Within r2SCAN+U and HSE06, GaAlCrF₆ [C2, monoclinic] (remark: signs depend on the cell's orientation) is found to have a piezoelectric coefficient d14 of 10.8 pC/N, a piezoelectric coefficient d16 of 8.9 pC/N, a piezoelectric coefficient d21 of 5.9 pC/N, a piezoelectric coefficient d22 of 0.0 pC/N, a piezoelectric coefficient d23 of 4.5 pC/N and a piezoelectric coefficient d25 of 10.1 pC/N.

Within r2SCAN+rVV10 and r2SCAN, In₂TeSe₂ [I4₁md, tetragonal] (remark: signs depend on the cell's orientation) is found to have a piezoelectric coefficient d15 of -8.4 pC/N, a piezoelectric coefficient d31 of -3.9 pC/N and a piezoelectric coefficient d33 of 6.5 pC/N.

Within r2SCAN+rVV10 and r2SCAN, Au2SnS3 [Cmc21] (remark: signs depend on the cell's orientation) is found to have a piezoelectric coefficient d15 of -4.4 pC/N, a piezoelectric coefficient d24 of -3.3 pC/N, a piezoelectric coefficient d31 of -0.3 pC/N, a piezoelectric coefficient d32 of -8.2 pC/N and a piezoelectric coefficient d33 of 9.9 pC/N.

Within DFT-r2SCAN, Y₃CuSiSe₇ [P6₃, hexagonal] (remark: signs depend on the cell's orientation) is found to have a piezoelectric coefficient d14 of -2.3 pC/N, a piezoelectric coefficient d15 of -9.7 pC/N, a piezoelectric coefficient d31 of -17.9 pC/N and a piezoelectric coefficient d33 of 48.7 pC/N.

CAs₂O₅ [P1, triclinic] was studied in r2SCAN+rVV10 and r2SCAN (remark: signs depend on the cell's orientation), where its piezoelectric coefficient d11 equals -17.1 pC/N, its piezoelectric coefficient d12 equals 3.3 pC/N, its piezoelectric coefficient d13 equals -1.3 pC/N, its piezoelectric coefficient d14 equals 7.5 pC/N, its piezoelectric coefficient d15 equals -6.8 pC/N and its piezoelectric coefficient d16 equals 2.6 pC/N.

Within r2SCAN and HSE06, AgMg₃(CO₃)₄ [C2, monoclinic] (remark: signs depend on the cell's orientation) is found to have a piezoelectric coefficient d34 of 3.8 pC/N and a piezoelectric coefficient d36 of 0.2 pC/N.

Within DFT-r2SCAN, lanthanum(III) formate (La(HCO₂)₃) [R3m, rhombohedral] (remark: signs depend on the cell's orientation) is found to have a piezoelectric coefficient d15 of -9.3 pC/N, a piezoelectric coefficient d22 of 5.1 pC/N, a piezoelectric coefficient d31 of 0.6 pC/N and a piezoelectric coefficient d33 of -3.6 pC/N.

GaS [P-6m2] was studied in r2SCAN+rVV10 and r2SCAN (remark: signs depend on the cell's orientation), where its piezoelectric coefficient d22 equals 1.6 pC/N.

Within r2SCAN+rVV10 and r2SCAN, In7Te10 [R32] (remark: signs depend on the cell's orientation) is found to have a piezoelectric coefficient d11 of 3.0 pC/N and a piezoelectric coefficient d14 of -2.3 pC/N.

CdZnS₂ [Pmc2₁, orthorhombic] was studied in DFT-r2SCAN (remark: signs depend on the cell's orientation), where its piezoelectric coefficient d15 equals -8.6 pC/N, its piezoelectric coefficient d24 equals -7.9 pC/N, its piezoelectric coefficient d31 equals -2.4 pC/N, its piezoelectric coefficient d32 equals -3.2 pC/N and its piezoelectric coefficient d33 equals 4.9 pC/N.

scandium zirconate (Sc₄Zr₃O₁₂) [P1, triclinic] was studied in DFT-r2SCAN (remark: signs depend on the cell's orientation), where its piezoelectric coefficient d31 equals -0.1 pC/N, its piezoelectric coefficient d32 equals 0.1 pC/N, its piezoelectric coefficient d33 equals 0.3 pC/N, its piezoelectric coefficient d34 equals -0.1 pC/N, its piezoelectric coefficient d35 equals -0.4 pC/N and its piezoelectric coefficient d36 equals 0.1 pC/N.

Within r2SCAN+U and HSE06, Ni₂GaSbO₆ [R3, rhombohedral] (remark: signs depend on the cell's orientation) is found to have a piezoelectric coefficient d11 of -0.8 pC/N, a piezoelectric coefficient d14 of 0.4 pC/N, a piezoelectric coefficient d15 of 6.3 pC/N, a piezoelectric coefficient d22 of 1.5 pC/N, a piezoelectric coefficient d31 of 0.8 pC/N and a piezoelectric coefficient d33 of -0.1 pC/N.

Ba4SrMn2O9 [P321] was studied in r2SCAN+U and HSE06 (remark: signs depend on the cell's orientation), where its piezoelectric coefficient d11 equals 1.8 pC/N and its piezoelectric coefficient d14 equals 0.1 pC/N.

BaSrGa₄O₈ [Imm2, orthorhombic] was studied in DFT-r2SCAN (remark: signs depend on the cell's orientation), where its piezoelectric coefficient d15 equals 4.9 pC/N, its piezoelectric coefficient d24 equals -2.2 pC/N, its piezoelectric coefficient d31 equals 1.9 pC/N, its piezoelectric coefficient d32 equals 5.8 pC/N and its piezoelectric coefficient d33 equals -12.4 pC/N.

In₃AlN₄ [Cm, monoclinic] was studied in DFT-r2SCAN (remark: signs depend on the cell's orientation), where its piezoelectric coefficient d31 equals 3.9 pC/N, its piezoelectric coefficient d32 equals 0.3 pC/N, its piezoelectric coefficient d33 equals -4.1 pC/N and its piezoelectric coefficient d35 equals 1.8 pC/N.

Within DFT-r2SCAN, CaZn₂WN₄ [Pmn2₁, orthorhombic] (remark: signs depend on the cell's orientation) is found to have a piezoelectric coefficient d15 of 0.8 pC/N, a piezoelectric coefficient d24 of 14.6 pC/N, a piezoelectric coefficient d31 of 3.9 pC/N, a piezoelectric coefficient d32 of 1.5 pC/N and a piezoelectric coefficient d33 of -6.9 pC/N.

Within r2SCAN+U and HSE06, MnFe₃Te₄ [Cm, monoclinic] (remark: signs depend on the cell's orientation) is found to have a piezoelectric coefficient d11 of -0.7 pC/N, a piezoelectric coefficient d12 of 0.2 pC/N, a piezoelectric coefficient d13 of 0.7 pC/N, a piezoelectric coefficient d15 of 4.7 pC/N, a piezoelectric coefficient d24 of -3.4 pC/N and a piezoelectric coefficient d26 of 3.8 pC/N.

Within r2SCAN+rVV10 and r2SCAN, MgGa₂Te₄ [I4̄2m, tetragonal] (remark: signs depend on the cell's orientation) is found to have a piezoelectric coefficient d14 of -4.9 pC/N and a piezoelectric coefficient d36 of -4.1 pC/N.

Ag3FeF8 [P1] was studied in PBEsol+U (remark: signs depend on the cell's orientation), where its piezoelectric coefficient d21 equals 5.5 pC/N, its piezoelectric coefficient d22 equals -5.2 pC/N, its piezoelectric coefficient d23 equals 0.3 pC/N, its piezoelectric coefficient d24 equals -4.7 pC/N, its piezoelectric coefficient d25 equals 3.7 pC/N and its piezoelectric coefficient d26 equals -1.9 pC/N.

Within DFT-r2SCAN, LaTiTaO₆ [C2, monoclinic] (remark: signs depend on the cell's orientation) is found to have a piezoelectric coefficient d34 of -0.3 pC/N and a piezoelectric coefficient d36 of 2.2 pC/N.

HgBeSe₂ [Pna2₁, orthorhombic] was studied in DFT-r2SCAN (remark: signs depend on the cell's orientation), where its piezoelectric coefficient d15 equals 5.6 pC/N, its piezoelectric coefficient d24 equals 6.1 pC/N, its piezoelectric coefficient d31 equals 1.3 pC/N, its piezoelectric coefficient d32 equals 1.4 pC/N and its piezoelectric coefficient d33 equals -1.9 pC/N.

Within r2SCAN+U and HSE06, ZnCoCr4O8 [F-43m] (remark: signs depend on the cell's orientation) is found to have a piezoelectric coefficient d14 of -0.2 pC/N.

TaSb₃O₈ [Pc, monoclinic] was studied in DFT-r2SCAN (remark: signs depend on the cell's orientation), where its piezoelectric coefficient d31 equals 12.7 pC/N, its piezoelectric coefficient d32 equals 0.5 pC/N, its piezoelectric coefficient d33 equals -1.0 pC/N and its piezoelectric coefficient d35 equals 0.5 pC/N.

Within DFT-r2SCAN, InGeSbO6 [P42nm] (remark: signs depend on the cell's orientation) is found to have a piezoelectric coefficient d15 of 1.4 pC/N, a piezoelectric coefficient d31 of 0.2 pC/N and a piezoelectric coefficient d33 of -0.2 pC/N.